First-principles data

r²SCAN+rVV10 gives ZrO$_2$ in the antipolar orthorhombic Pbca structure with a non-compensated O vacancy content of 3.12% (per O site) (pseudomorphic to the polar phase's (111) plane biaxially strained by +2%, adopting its own minimum-energy orientation, Zr$_{32}$O$_{62}$ cell) a mean net Bader charge of Zr of 2.61 e and a mean net Bader charge of O of -1.35 e.